{"compound": "Cl⁻ + Bi channel in DEA to gaseous BiCl", "method": "PBE0-D3(BJ)//ωB97X-D3(BJ)", "remark": "not checked against measurements", "0 K thermochemical threshold energy [eV]": -0.38}
{"compound": "Ru (0001), bare", "system": "reaction HfCp2Cl2 → Hf(C5H5)2Cl* + Cl* (HfCp2Cl2 = dichlorobis(cyclopentadienyl)hafnium) at a full inhibitor layer of acetic acid (bound by AcOH → C2H3O2* + ½ H2; 7.6 per nm²), less one molecule per cell,, A = 1.57 nm² per cell", "method": "optB88-vdW//r2SCAN+rVV10", "remark": "not checked against measurements; a product has no bond to the surface, and might desorb", "reaction energy to the adsorbed products, relative to the separated reactants [eV]": -0.08}